Simulation summary

Calculations on a surface Mo atom (bonded to 2 O and 10 Mo, and to O of the adsorbate; 1.1 Å below the adsorbate-free surface's top heavy atom) beside intact adsorbed iPrOH on Mo(110) with one threefold-site O atom per two top-layer Mo atoms (2×1 periodicity) (θ = 0.89 nm⁻²) with RPBE ΔSCF on r²SCAN+rVV10 geometries yield a core-level Mo 3d5/2 binding energy (from the Fermi level, calibrated to one measured line) of 228.32 eV and a core-level Mo 3d5/2 binding-energy shift (relative to the substrate's own line) of 0.42 eV.